| Formula | Case | Theory | Remark | Result |
|---|---|---|---|---|
| clean Mo(110) | reaction MoO2Cl2 → MoO2Cl* + Cl* at a full inhibitor layer of trimethoxy(phenyl)silane (bound by SiPh(OMe)3 → SiC9H13O3* + ½ H2; 1.3 per nm²), 1.54 nm² cell | optB88-vdW//r2SCAN+rVV10 | not checked against measurements | energy of the adsorbed products relative to the separated reactants -4.75 eV |
| AlHF2* dissociation to AlHF* + F* at the (0001) surface of ruthenium | - | optB88-vdW//rev-vdW-DF2 | this method puts whole depositions too far uphill | ΔE of reaction with adsorbates at infinite separation 0.90 eV |